DFT results

When TlNpCl5 in No. 15 is calculated with r2SCAN+U, the magnetic moment is 0.00 μB/atom.
We ran r2SCAN shifted to the HSE06 gap on Ba3IrO6 in No. 225 and found that its absorption coefficient at 589 nm from direct transitions is 0.25 per μm and its maximum theoretical PV efficiency for a 0.5-micrometer-thick absorber (direct absorption only) is 12.6 %.